| Formula | Symmetry | Case | Theory | Remark | Result |
|---|---|---|---|---|---|
| a-TiO$_{2}$ slab with 4.1 surface OH per nm² | - | reaction C2H3O2* + H2O → AcOH + OH* at a full inhibitor layer of acetic acid (bound by AcOH + OH* → C2H3O2* + H2O; 4.1 per nm²), in-plane cell area 1.46 nm², pressure of the gas 10 Pa | transition-state theory on ωB97M-V//r2SCAN+rVV10 | r2SCAN+rVV10 missed its lab check on layers' densities and losses; one patch of a glass that a learned potential made | log10 of the back-reaction rate constant in s⁻¹ at 250 °C 12.1; −k$_{B}$ d ln k$_{des}$/d(1/T) of the gaseous product at 250 °C 1.24 eV; log10 of the rate coefficient for desorption of the gaseous product in s⁻¹ at 250 °C 5.6; log10 γ (γ = reaction probability per collision) at 250 °C -4.6 |
| (100) germanium with a 2×1 dimer reconstruction and every dimer atom singly H-terminated | - | etch step (*Ge)GeF3 + HCl(g) → *GeH + GeClF3(g) (HCl breaking the last Ge-Ge back bond; once the site has reacted with 2 HF), cell area 1.28 nm² | RPBE//r2SCAN+rVV10 | r2SCAN+rVV10 missed its lab check on barriers; other bonds change too | activation energy E$_{a}$ with respect to the adsorbed reactant state 1.93 eV; E(TS) − E(separated reactants) 1.94 eV |
| a Si dangling bond (backed by one Ge, one O and one Si) with added OH near the interface of HfO2/SiO2 on Si0.5Ge0.5(001) strained to Si | - | 0.6 Å into the Si0.5Ge0.5 from interface 1, the upper (001) face of Si0.5Ge0.5 against SiO2 | DFT (r2SCAN) | one site in one model; shallow levels aren't counted; a lower structure may be missing | q (E$_{VBM}$ ≤ E$_{F}$ ≤ E$_{CBM}$, Si$_{0.5}$Ge$_{0.5}$) 0.00 e |
| one iron atom on free-standing graphene with a six-atom hole (one ring) whose 6 rim atoms each carry one fluorine atom | - | - | rev-vdW-DF2 on r2SCAN+rVV10 geometries | the same calculation in r2SCAN+rVV10 missed its lab check; a lower state that displaces an atom of the sheet isn't counted | E$_{bind}$ at the most favourable binding site, free-atom reference, positive when bound 0.80 eV; energy at the most stable site relative to an adatom on the pristine sheet -0.26 eV |
| rutile cell of 8 TiO$_{2}$ formula units in which germanium replaces 3 of the titanium atoms | - | single SQS, zero stress, space group C2/m | r2SCAN+rVV10 | not checked against measurements | average Ti bond length 1.945 angstrom; length of the shortest bond to any titanium atom 1.891 angstrom; effective coordination number of Ti 5.9; Δr$_{max}$(Ti) from the ideal site 0.12 angstrom; average Ge bond length 1.901 angstrom; length of the shortest bond to any germanium atom 1.877 angstrom |
| indium gallium zinc oxide | P2/m | nearest-neighbor Al$_{\mathrm{Ga}}$–F$_{\mathrm{i}}$ pair, Ga and Zn ordered in rows, charge 0, spin 1/2, about C1 symmetry, nucleus: Zn with 5 O at 1.96 to 2.20 Å, 2.2 Å from the atom with the most spin | r2SCAN on HSE06 geometries | - | zinc-67 nuclear quadrupole coupling constant (NQCC) -7.43 MHz; Voronoi atomic spin population ρ 0.007 electrons |
| polar orthorhombic (Pca21) Hf0.5Zr0.5O2 with La on 3.12% of the cation sites, Ga on 3.12% of the cation sites and compensating vacancies on 1.56% of the O sites | - | stress-free, one quasi-random Hf15Zr15LaGaO63 cell, single domain, axis 1 the long one and 3 along the polarization as counted from fluorite | r2SCAN+rVV10 | - | e33 (clamped-ion) 0.56 C/m²; internal-strain contribution to the piezoelectric constant e33 -2.25 C/m²; unrelaxed-ion elastic constant C33 420 GPa |
| SiH$_{4}$ on clean Pt(111) | - | coverage 0.94 per nm², reacted: split into SiH (on Pt) and 3 × H (on Pt), 3 Si-H bonds opened | r2SCAN+rVV10 | this method missed its lab check | reactive adsorption energy from the gas (negative if exothermic) -3.85 eV |